Simulation summary

According to r²SCAN, Al3LaRhSi2Y2 in Amm2, orthorhombic has a mean Bader charge on lanthanum atoms of 1.30 e, a mean Bader charge on yttrium atoms of 1.60 e, a mean Bader charge on rhodium atoms of -3.10 e, a mean Bader charge on aluminum atoms of 0.98 e and a mean Bader charge on silicon atoms of -2.17 e. According to r²SCAN, BiGeF5 in P1 has an elastic modulus c44 of 14.7 GPa, an elastic modulus c55 of 12.0 GPa, an elastic modulus c66 of 30.4 GPa, an elastic modulus c14 of 4.4 GPa, an elastic modulus c15 of 2.5 GPa and an elastic modulus c16 of -6.0 GPa.